First-principles data

crystal & symmetry & system & theory & remark & result \\
\hline
CrTiHfN$_3$ & P3m1, no. 156 & (11$\bar{2}$0) slab, 4.6 Å thick layer & GGA-PBEsol & not the ground state & mean nearest-neighbour distance 2.048 angstrom; z$_{max}$ − z$_{min}$ of the slab's atomic positions 3.079 angstrom; shortest interatomic distance 1.979 angstrom \\
Fe$_5$Co$_3$B$_8$ & Pmm2, no. 25 & substitutional carbon impurity at the boron site (C$_{B}$) (site 6 of 8), 12.5% C substitution & GGA-PBEsol & doubtful: the cells may be in different spin or electronic states, so their differences needn't come from the stated change & mean density of states in a window of roughly ±0.4 eV centred on E$_F$ 0.666 states/eV per atom; spin polarization near E$_F$ -19.23 %; total spin magnetic moment of the cell 2.75 μ_B \\
NbTe$_4$ & C2/c, no. 15 & substitutional germanium impurity at the niobium site (Ge$_{Nb}$), 1 of 6 replaced & GGA-PBEsol & - & calculated energy separation between the highest filled and lowest empty states 0.000 eV \\
ordered In$_{0.5}$Al$_{0.5}$P & Cm, no. 8 & neutral antisite phosphorus on the indium sublattice (P$_{In}$) (site 1 of 3), 36 atoms per supercell & r²SCAN & - & average outward displacement of the defect's nearest neighbors -0.104 angstrom; largest displacement magnitude among host-lattice atoms 0.358 angstrom \\
Mg$_2$NiGa$_8$ & Cmmm, no. 65 & substitutional cadmium impurity at the gallium site (Cd$_{Ga}$) (site 2 of 3), 1 of 24 replaced & r²SCAN+SOC & - & mean density of states in a window of roughly ±0.4 eV centred on E$_F$ 0.332 states/eV per atom \\
SrSnS$_3$ & R$\bar{3}$, no. 148 & (11$\bar{2}$0) slab, 6.8 Å thick layer & HSEsol & - & calculated smallest direct gap 2.143 eV \\
ZrICl & Cm, no. 8 & - & r²SCAN+D3(BJ) & - & compression modulus 25 GPa \\
Ni2AuZn & P4/mmm & Hg substituting for Zn, 1 in 8 & GGA-PBEsol & - & energy of substitution 1.1 eV \\